First-principles data

[r2SCAN] NiUSe3 (Pnma, no. 62): visible light transmittance of a film 200 nm thick = 0.00 %, −Re(ε)/Im(ε) at a wavelength of 555 nm = 0.00, R(555 nm) = 38 %, reflectivity difference ΔR between polarisations at λ = 555 nm = 5 points
[r2SCAN] V3Zn2N (P4_132, no. 213): visible light transmittance of a film 200 nm thick = 0.00 %, −Re(ε)/Im(ε) at a wavelength of 555 nm = 0.00, R(555 nm) = 51 %, reflectivity difference ΔR between polarisations at λ = 555 nm = 0 points
[r2SCAN] ZrNbSb (I4/mmm, no. 139): visible light transmittance of a film 200 nm thick = 0.00 %, −Re(ε)/Im(ε) at a wavelength of 555 nm = 0.00, R(555 nm) = 54 %, reflectivity difference ΔR between polarisations at λ = 555 nm = 1 points
[r2SCAN+rVV10] Cu2ZrTe3 (C2/m, no. 12): visible light transmittance of a film 200 nm thick = 0.00 %, −Re(ε)/Im(ε) at a wavelength of 555 nm = 0.00, R(555 nm) = 41 %, reflectivity difference ΔR between polarisations at λ = 555 nm = 5 points
[r2SCAN] Zr2CoCuSn2 (P3m1): visible light transmittance of a film 200 nm thick = 0.00 %, −Re(ε)/Im(ε) at a wavelength of 555 nm = 0.00, R(555 nm) = 49 %, reflectivity difference ΔR between polarisations at λ = 555 nm = 9 points
[r2SCAN] Sr2PtAs2 (Immm, no. 71): visible light transmittance of a film 200 nm thick = 0.00 %, −Re(ε)/Im(ε) at a wavelength of 555 nm = 0.00, R(555 nm) = 37 %, reflectivity difference ΔR between polarisations at λ = 555 nm = 14 points
[r2SCAN+rVV10] Sr3Mg2Sb4 (C2/m, no. 12): visible light transmittance of a film 200 nm thick = 3 %, −Re(ε)/Im(ε) at a wavelength of 555 nm = 0.00, R(555 nm) = 36 %, reflectivity difference ΔR between polarisations at λ = 555 nm = 7 points
[r2SCAN] CuAu-ordered In0.5Ga0.5Sb: visible light transmittance of a film 200 nm thick = 0.00 %, −Re(ε)/Im(ε) at a wavelength of 555 nm = 0.00, R(555 nm) = 41 %, reflectivity difference ΔR between polarisations at λ = 555 nm = 0 points
[r2SCAN] Sr3Zn2As4 (C2/m, no. 12): visible light transmittance of a film 200 nm thick = 4 %, −Re(ε)/Im(ε) at a wavelength of 555 nm = 0.00, R(555 nm) = 36 %, reflectivity difference ΔR between polarisations at λ = 555 nm = 4 points